Relaxed structures from a DFT study of SiH3Cl adsorbed on Si-terminated IrSi(011) (axes b < a < c) precovered with 7.6 Si per nm²

They can include metastable forms and reference structures, such as a clean host or a free molecule. Learned potentials proposed many of the starting structures, and made any amorphous part.

A slab (ClH3Ir48Si61), relaxed in rev-vdW-DF2 with the first 48 atoms held:
113
Lattice="13.176 0 0 -5.5698 11.9409 0 0 0 27.5" pbc="T T F"
Si 6.923 2.416 6
Si -0.296 2.818 6
Si 2.237 5.401 6
Si 8.194 5.803 6
Si -2.449 8.386 6
Si 3.507 8.788 6
Si 6.04 11.371 6
Si -1.179 11.774 6
Ir 0.398 0.6 6.788
Ir 4.62 2.107 6.788
Ir 8.888 3.585 6.788
Ir -0.066 5.092 6.788
Ir 4.201 6.571 6.788
Ir 8.423 8.078 6.788
Ir -0.485 9.556 6.788
Ir 3.737 11.063 6.788
Ir 6.696 0.194 7.05
Ir 10.963 1.672 7.05
Ir 2.009 3.179 7.05
Ir 6.277 4.657 7.05
Ir -2.677 6.164 7.05
Ir 1.59 7.643 7.05
Ir 5.812 9.15 7.05
Ir -3.096 10.628 7.05
Si 2.703 0.961 7.837
Si 8.66 1.364 7.837
Si 11.193 3.947 7.837
Si 3.973 4.349 7.837
Si 6.506 6.932 7.837
Si -0.713 7.334 7.837
Si 1.82 9.917 7.837
Si 7.777 10.319 7.837
Si 12.434 0.724 8.916
Si 5.215 1.126 8.916
Si 7.747 3.709 8.916
Si 0.528 4.111 8.916
Si 3.061 6.694 8.916
Si 9.018 7.096 8.916
Si -1.625 9.68 8.916
Si 4.331 10.082 8.916
Ir 10.131 0.415 9.704
Ir 1.222 1.894 9.704
Ir 5.444 3.401 9.704
Ir 9.712 4.879 9.704
Ir 0.758 6.386 9.704
Ir 5.025 7.864 9.704
Ir -3.929 9.371 9.704
Ir 0.339 10.849 9.704
Ir 7.534 1.517 9.952
Ir -1.381 2.981 10.027
Ir 2.847 4.503 9.954
Ir 7.109 5.966 10.028
Ir -1.84 7.487 9.953
Ir 2.423 8.952 10.028
Ir 6.651 10.473 9.952
Ir -2.266 11.937 10.031
Si 3.52 2.297 10.724
Si 9.514 2.641 10.728
Si -1.165 5.281 10.725
Si 4.829 5.624 10.728
Si 7.327 8.267 10.723
Si 0.142 8.61 10.721
Si 2.64 11.253 10.722
Si -4.547 11.596 10.735
Si 0.059 1.994 11.812
Si 6.027 2.488 11.83
Si 8.547 4.979 11.81
Si 1.339 5.471 11.83
Si 3.859 7.961 11.808
Si -3.349 8.46 11.831
Si -0.83 10.947 11.807
Si 5.148 11.444 11.829
Ir 6.74 0.226 12.536
Ir 2.056 3.216 12.543
Ir -2.632 6.2 12.542
Ir 5.858 9.184 12.533
Ir 8.308 2.73 12.828
Ir 3.624 5.716 12.826
Ir -1.064 8.696 12.815
Ir 7.43 11.691 12.84
Ir 4.085 1.212 12.866
Ir 10.961 1.7 12.876
Ir -0.601 4.2 12.871
Ir 6.279 4.686 12.884
Ir 7.889 7.186 12.868
Ir 1.592 7.668 12.88
Ir 3.203 10.167 12.864
Ir -3.093 10.655 12.888
Si 1.775 1.002 13.605
Si 10.262 3.988 13.595
Si 5.578 6.971 13.591
Si 0.892 9.952 13.584
Si 9.087 0.452 13.729
Si 4.404 3.437 13.731
Si -0.287 6.426 13.731
Si 8.208 9.408 13.739
Si 5.401 0.146 14.629
Si 0.707 3.133 14.638
Si 9.207 6.129 14.636
Si 4.512 9.097 14.629
Si 12.163 1 14.834
Si 7.503 3.979 14.83
Si 2.81 6.963 14.827
Si -1.847 9.944 14.814
Si 7.427 1.442 14.982
Si 2.735 4.429 14.97
Si -1.939 7.42 14.994
Si 6.53 10.396 14.964
H 3.606 1.511 16.572
Cl -4.035 11.523 17.216
Si 2.721 1.211 17.731
H 1.822 2.357 18.027
H 3.519 0.833 18.927

A slab (ClH3Ir48Si61), relaxed in rev-vdW-DF2 with the first 48 atoms held:
113
Lattice="13.176 0 0 -5.5698 11.9409 0 0 0 27.5" pbc="T T F"
Si 6.923 2.416 6
Si -0.296 2.818 6
Si 2.237 5.401 6
Si 8.194 5.803 6
Si -2.449 8.386 6
Si 3.507 8.788 6
Si 6.04 11.371 6
Si -1.179 11.774 6
Ir 0.398 0.6 6.788
Ir 4.62 2.107 6.788
Ir 8.888 3.585 6.788
Ir -0.066 5.092 6.788
Ir 4.201 6.571 6.788
Ir 8.423 8.078 6.788
Ir -0.485 9.556 6.788
Ir 3.737 11.063 6.788
Ir 6.696 0.194 7.05
Ir 10.963 1.672 7.05
Ir 2.009 3.179 7.05
Ir 6.277 4.657 7.05
Ir -2.677 6.164 7.05
Ir 1.59 7.643 7.05
Ir 5.812 9.15 7.05
Ir -3.096 10.628 7.05
Si 2.703 0.961 7.837
Si 8.66 1.364 7.837
Si 11.193 3.947 7.837
Si 3.973 4.349 7.837
Si 6.506 6.932 7.837
Si -0.713 7.334 7.837
Si 1.82 9.917 7.837
Si 7.777 10.319 7.837
Si 12.434 0.724 8.916
Si 5.215 1.126 8.916
Si 7.747 3.709 8.916
Si 0.528 4.111 8.916
Si 3.061 6.694 8.916
Si 9.018 7.096 8.916
Si -1.625 9.68 8.916
Si 4.331 10.082 8.916
Ir 10.131 0.415 9.704
Ir 1.222 1.894 9.704
Ir 5.444 3.401 9.704
Ir 9.712 4.879 9.704
Ir 0.758 6.386 9.704
Ir 5.025 7.864 9.704
Ir -3.929 9.371 9.704
Ir 0.339 10.849 9.704
Ir 2.847 4.504 9.949
Ir 7.534 1.517 9.951
Ir -1.381 2.981 10.027
Ir 7.109 5.965 10.025
Ir -1.84 7.488 9.952
Ir 2.421 8.95 10.028
Ir 6.65 10.472 9.951
Ir -2.267 11.935 10.029
Si 3.524 2.295 10.719
Si 9.513 2.641 10.727
Si -1.165 5.282 10.723
Si 4.828 5.625 10.724
Si 7.325 8.266 10.722
Si 0.14 8.608 10.729
Si 2.641 11.251 10.72
Si -4.548 11.594 10.734
Si 0.055 1.988 11.808
Si 6.026 2.482 11.829
Si 8.544 4.976 11.809
Si 1.335 5.472 11.829
Si 3.854 7.96 11.807
Si -3.349 8.458 11.832
Si -0.835 10.941 11.809
Si 5.145 11.439 11.829
Ir 6.738 0.221 12.527
Ir 2.057 3.211 12.52
Ir -2.634 6.197 12.539
Ir 5.855 9.182 12.535
Ir 8.308 2.729 12.829
Ir 3.619 5.713 12.82
Ir -1.067 8.697 12.828
Ir 7.426 11.689 12.838
Ir 4.083 1.207 12.863
Ir 10.959 1.695 12.868
Ir -0.602 4.193 12.862
Ir 6.272 4.681 12.872
Ir 7.885 7.182 12.864
Ir 1.587 7.666 12.887
Ir 3.199 10.164 12.864
Ir -3.099 10.651 12.892
Si 1.774 1.005 13.6
Si 10.264 3.981 13.594
Si 5.574 6.966 13.589
Si 0.888 9.954 13.592
Si 9.087 0.448 13.728
Si 4.398 3.434 13.725
Si -0.29 6.416 13.735
Si 8.2 9.404 13.737
Si 5.402 0.147 14.628
Si 0.724 3.125 14.619
Si 9.194 6.116 14.633
Si 4.508 9.094 14.63
Si 12.159 0.994 14.832
Si 7.498 3.994 14.82
Si 2.816 6.956 14.826
Si -1.875 9.939 14.832
Si 7.423 1.451 14.968
Si 2.738 4.425 14.971
Si -1.953 7.401 14.986
Si 6.528 10.39 14.973
H 9.897 2.648 16.262
H -1.206 3.895 16.691
Si 10.777 3.252 17.308
H 11.165 2.236 18.32
Cl 9.681 4.734 18.261

A slab (ClH3Ir48Si61), relaxed in rev-vdW-DF2 with the first 48 atoms held:
113
Lattice="13.176 0 0 -5.5698 11.9409 0 0 0 27.5" pbc="T T F"
Si 6.923 2.416 6
Si -0.296 2.818 6
Si 2.237 5.401 6
Si 8.194 5.803 6
Si -2.449 8.386 6
Si 3.507 8.788 6
Si 6.04 11.371 6
Si -1.179 11.774 6
Ir 0.398 0.6 6.788
Ir 4.62 2.107 6.788
Ir 8.888 3.585 6.788
Ir -0.066 5.092 6.788
Ir 4.201 6.571 6.788
Ir 8.423 8.078 6.788
Ir -0.485 9.556 6.788
Ir 3.737 11.063 6.788
Ir 6.696 0.194 7.05
Ir 10.963 1.672 7.05
Ir 2.009 3.179 7.05
Ir 6.277 4.657 7.05
Ir -2.677 6.164 7.05
Ir 1.59 7.643 7.05
Ir 5.812 9.15 7.05
Ir -3.096 10.628 7.05
Si 2.703 0.961 7.837
Si 8.66 1.364 7.837
Si 11.193 3.947 7.837
Si 3.973 4.349 7.837
Si 6.506 6.932 7.837
Si -0.713 7.334 7.837
Si 1.82 9.917 7.837
Si 7.777 10.319 7.837
Si 12.434 0.724 8.916
Si 5.215 1.126 8.916
Si 7.747 3.709 8.916
Si 0.528 4.111 8.916
Si 3.061 6.694 8.916
Si 9.018 7.096 8.916
Si -1.625 9.68 8.916
Si 4.331 10.082 8.916
Ir 10.131 0.415 9.704
Ir 1.222 1.894 9.704
Ir 5.444 3.401 9.704
Ir 9.712 4.879 9.704
Ir 0.758 6.386 9.704
Ir 5.025 7.864 9.704
Ir -3.929 9.371 9.704
Ir 0.339 10.849 9.704
Ir 7.534 1.518 9.955
Ir -1.38 2.982 10.028
Ir 2.847 4.502 9.954
Ir 7.11 5.967 10.028
Ir -1.838 7.488 9.953
Ir 2.421 8.953 10.031
Ir 6.651 10.473 9.953
Ir -2.264 11.937 10.027
Si 3.521 2.296 10.726
Si 9.516 2.639 10.729
Si -1.164 5.282 10.725
Si 4.83 5.625 10.721
Si 7.327 8.268 10.723
Si 0.14 8.612 10.733
Si 2.637 11.254 10.726
Si -4.545 11.597 10.729
Si 0.059 1.996 11.811
Si 6.027 2.488 11.831
Si 8.548 4.979 11.809
Si 1.339 5.475 11.831
Si 3.859 7.963 11.807
Si -3.341 8.46 11.83
Si -0.824 10.953 11.812
Si 5.145 11.446 11.831
Ir 6.743 0.233 12.547
Ir 2.056 3.216 12.544
Ir -2.63 6.201 12.538
Ir 5.859 9.184 12.536
Ir 8.312 2.732 12.827
Ir 3.624 5.712 12.815
Ir -1.059 8.706 12.837
Ir 7.426 11.687 12.829
Ir 4.087 1.218 12.873
Ir 10.968 1.703 12.886
Ir -0.599 4.204 12.87
Ir 6.281 4.686 12.879
Ir 7.891 7.185 12.866
Ir 1.595 7.671 12.886
Ir 3.204 10.17 12.868
Ir -3.096 10.658 12.878
Si 1.774 1.004 13.596
Si 10.265 3.988 13.593
Si 5.58 6.968 13.583
Si 0.892 9.958 13.602
Si 9.092 0.454 13.732
Si 4.402 3.443 13.732
Si -0.28 6.426 13.74
Si 8.205 9.41 13.729
Si 5.392 0.148 14.641
Si 0.719 3.146 14.638
Si 9.201 6.118 14.633
Si 4.521 9.101 14.629
Si 12.191 0.996 14.832
Si 7.499 3.98 14.827
Si 2.837 6.96 14.814
Si -1.883 9.959 14.831
Si 7.423 1.444 14.974
Si 2.75 4.436 14.994
Si -1.953 7.416 14.972
Si 6.546 10.399 14.983
H 2.839 10.58 16.554
Cl 0.728 8.692 17.19
Si 2.131 10.111 17.776
H 1.405 11.231 18.431
H 3.072 9.457 18.722

A slab (ClH3Ir48Si61), relaxed in rev-vdW-DF2 with the first 48 atoms held:
113
Lattice="13.176 0 0 -5.5698 11.9409 0 0 0 27.5" pbc="T T F"
Si 6.923 2.416 6
Si -0.296 2.818 6
Si 2.237 5.401 6
Si 8.194 5.803 6
Si -2.449 8.386 6
Si 3.507 8.788 6
Si 6.04 11.371 6
Si -1.179 11.774 6
Ir 0.398 0.6 6.788
Ir 4.62 2.107 6.788
Ir 8.888 3.585 6.788
Ir -0.066 5.092 6.788
Ir 4.201 6.571 6.788
Ir 8.423 8.078 6.788
Ir -0.485 9.556 6.788
Ir 3.737 11.063 6.788
Ir 6.696 0.194 7.05
Ir 10.963 1.672 7.05
Ir 2.009 3.179 7.05
Ir 6.277 4.657 7.05
Ir -2.677 6.164 7.05
Ir 1.59 7.643 7.05
Ir 5.812 9.15 7.05
Ir -3.096 10.628 7.05
Si 2.703 0.961 7.837
Si 8.66 1.364 7.837
Si 11.193 3.947 7.837
Si 3.973 4.349 7.837
Si 6.506 6.932 7.837
Si -0.713 7.334 7.837
Si 1.82 9.917 7.837
Si 7.777 10.319 7.837
Si 12.434 0.724 8.916
Si 5.215 1.126 8.916
Si 7.747 3.709 8.916
Si 0.528 4.111 8.916
Si 3.061 6.694 8.916
Si 9.018 7.096 8.916
Si -1.625 9.68 8.916
Si 4.331 10.082 8.916
Ir 10.131 0.415 9.704
Ir 1.222 1.894 9.704
Ir 5.444 3.401 9.704
Ir 9.712 4.879 9.704
Ir 0.758 6.386 9.704
Ir 5.025 7.864 9.704
Ir -3.929 9.371 9.704
Ir 0.339 10.849 9.704
Ir 7.533 1.518 9.949
Ir -1.381 2.981 10.027
Ir 2.847 4.503 9.954
Ir 7.109 5.966 10.028
Ir -1.839 7.487 9.953
Ir 2.422 8.951 10.028
Ir 6.651 10.473 9.954
Ir -2.265 11.937 10.029
Si 3.521 2.297 10.724
Si 9.513 2.64 10.727
Si -1.165 5.281 10.723
Si 4.828 5.624 10.726
Si 7.326 8.266 10.722
Si 0.141 8.609 10.727
Si 2.64 11.252 10.72
Si -4.547 11.597 10.731
Si 0.056 1.993 11.811
Si 6.024 2.486 11.829
Si 8.543 4.975 11.809
Si 1.338 5.472 11.831
Si 3.857 7.96 11.808
Si -3.348 8.453 11.828
Si -0.829 10.944 11.806
Si 5.145 11.441 11.83
Ir 6.741 0.224 12.526
Ir 2.054 3.213 12.542
Ir -2.634 6.197 12.537
Ir 5.857 9.18 12.535
Ir 8.305 2.728 12.825
Ir 3.621 5.713 12.822
Ir -1.064 8.699 12.825
Ir 7.428 11.688 12.838
Ir 4.085 1.209 12.865
Ir 10.959 1.698 12.877
Ir -0.604 4.198 12.866
Ir 6.275 4.682 12.885
Ir 7.887 7.181 12.866
Ir 1.59 7.668 12.886
Ir 3.202 10.165 12.863
Ir -3.098 10.65 12.869
Si 1.776 0.999 13.597
Si 10.26 3.984 13.594
Si 5.575 6.969 13.59
Si 0.891 9.957 13.591
Si 9.084 0.45 13.728
Si 4.399 3.434 13.734
Si -0.287 6.421 13.734
Si 8.206 9.406 13.73
Si 5.399 0.142 14.627
Si 0.707 3.139 14.635
Si 9.2 6.114 14.633
Si 4.516 9.104 14.631
Si 12.176 1.009 14.826
Si 7.495 3.971 14.83
Si 2.818 6.957 14.825
Si -1.873 9.947 14.818
Si 7.418 1.435 14.975
Si 2.74 4.424 14.983
Si -1.952 7.41 14.977
Si 6.541 10.405 14.972
H -3.977 11.759 16.061
Si 1.921 0.156 17.477
Cl 3.617 1.352 17.456
H 0.817 0.939 18.092
H -3.354 10.867 18.258

A slab (ClH3Ir48Si61), relaxed in rev-vdW-DF2 with the first 48 atoms held:
113
Lattice="13.176 0 0 -5.5698 11.9409 0 0 0 27.5" pbc="T T F"
Si 6.923 2.416 6
Si -0.296 2.818 6
Si 2.237 5.401 6
Si 8.194 5.803 6
Si -2.449 8.386 6
Si 3.507 8.788 6
Si 6.04 11.371 6
Si -1.179 11.774 6
Ir 0.398 0.6 6.788
Ir 4.62 2.107 6.788
Ir 8.888 3.585 6.788
Ir -0.066 5.092 6.788
Ir 4.201 6.571 6.788
Ir 8.423 8.078 6.788
Ir -0.485 9.556 6.788
Ir 3.737 11.063 6.788
Ir 6.696 0.194 7.05
Ir 10.963 1.672 7.05
Ir 2.009 3.179 7.05
Ir 6.277 4.657 7.05
Ir -2.677 6.164 7.05
Ir 1.59 7.643 7.05
Ir 5.812 9.15 7.05
Ir -3.096 10.628 7.05
Si 2.703 0.961 7.837
Si 8.66 1.364 7.837
Si 11.193 3.947 7.837
Si 3.973 4.349 7.837
Si 6.506 6.932 7.837
Si -0.713 7.334 7.837
Si 1.82 9.917 7.837
Si 7.777 10.319 7.837
Si 12.434 0.724 8.916
Si 5.215 1.126 8.916
Si 7.747 3.709 8.916
Si 0.528 4.111 8.916
Si 3.061 6.694 8.916
Si 9.018 7.096 8.916
Si -1.625 9.68 8.916
Si 4.331 10.082 8.916
Ir 10.131 0.415 9.704
Ir 1.222 1.894 9.704
Ir 5.444 3.401 9.704
Ir 9.712 4.879 9.704
Ir 0.758 6.386 9.704
Ir 5.025 7.864 9.704
Ir -3.929 9.371 9.704
Ir 0.339 10.849 9.704
Ir 7.533 1.518 9.954
Ir -1.381 2.981 10.028
Ir 2.847 4.502 9.953
Ir 7.109 5.967 10.028
Ir -1.839 7.488 9.953
Ir 2.422 8.952 10.03
Ir 6.65 10.473 9.953
Ir -2.264 11.937 10.027
Si 3.521 2.296 10.725
Si 9.515 2.639 10.729
Si -1.164 5.281 10.724
Si 4.829 5.625 10.722
Si 7.326 8.267 10.723
Si 0.14 8.612 10.731
Si 2.637 11.253 10.726
Si -4.545 11.597 10.728
Si 0.058 1.995 11.81
Si 6.027 2.488 11.831
Si 8.547 4.978 11.809
Si 1.339 5.474 11.83
Si 3.859 7.963 11.807
Si -3.343 8.459 11.83
Si -0.824 10.952 11.811
Si 5.144 11.446 11.831
Ir 6.742 0.232 12.548
Ir 2.055 3.215 12.542
Ir -2.631 6.2 12.537
Ir 5.857 9.183 12.537
Ir 8.311 2.732 12.827
Ir 3.624 5.712 12.816
Ir -1.06 8.704 12.834
Ir 7.425 11.687 12.828
Ir 4.086 1.217 12.871
Ir 10.966 1.702 12.886
Ir -0.6 4.202 12.87
Ir 6.28 4.685 12.881
Ir 7.89 7.185 12.866
Ir 1.594 7.67 12.882
Ir 3.202 10.17 12.869
Ir -3.096 10.657 12.876
Si 1.773 1.003 13.594
Si 10.264 3.989 13.593
Si 5.579 6.968 13.587
Si 0.891 9.956 13.6
Si 9.091 0.454 13.733
Si 4.401 3.442 13.732
Si -0.281 6.426 13.738
Si 8.205 9.41 13.73
Si 5.39 0.146 14.64
Si 0.717 3.142 14.637
Si 9.203 6.12 14.633
Si 4.521 9.101 14.629
Si 12.189 0.994 14.831
Si 7.499 3.979 14.828
Si 2.83 6.959 14.815
Si -1.879 9.96 14.827
Si 7.421 1.442 14.974
Si 2.746 4.434 14.991
Si -1.951 7.418 14.973
Si 6.546 10.398 14.983
H 2.82 10.743 16.636
Cl 0.76 8.765 17.163
Si 2.357 9.937 17.798
H 3.427 9.029 18.287
H 1.865 10.818 18.89
